First-principles data

## Sn5Ge4 (space group P-3)
DFT (r2SCAN) results
V/N: 29.5 Å³/atom

## trigonal Co2Fe4O9 (space group P-3c1), (10-14) slab
DFT (r2SCAN) results
E_surf: 1.42 J m-2

## orthorhombic Mg3Mn2N4 (space group Cmcm)
DFT (r2SCAN) results
ΔEf: -0.73 eV per atom

## Mg2(CH2O2N)(BO3) (space group Ama2)
r2SCAN+rVV10 results
G: 11 GPa
Young modulus: 30 GPa

## AlRe4O12 (space group P21/c)
DFT (r2SCAN) results
ΔEf: -1.87 eV per atom

## monoclinic VOF (space group P21)
r2SCAN+U results
net spin moment: 0.00 Bohr magnetons per atom

## Fe3TaSe5 (space group Pmm2)
r2SCAN+rVV10 results
V/N: 18.4 Å³/atom

## trigonal Al3CO2 (space group P3)
r2SCAN+rVV10 results
ΔEf: -1.83 eV per atom

## monoclinic Y2VTe5 (space group C2)
r2SCAN+rVV10 results
remark: the magnetic order is undecided
net spin moment: 0.38 Bohr magnetons per atom

## orthorhombic Y7Ge (space group Pnma)
DFT (r2SCAN) results
computed bandgap energy: 0.00 eV

## orthorhombic CsBiMoSe5 (space group Pmna)
DFT (r2SCAN) results
density: 3.93 g/cm³
energy relative to competing phases: 139 meV/atom
atomization energy per atom: 3.27 eV per atom

## (C6H16O3N2)Cl2·H2O (space group P1)
r2SCAN+rVV10 results
net spin moment: 0.00 Bohr magnetons per atom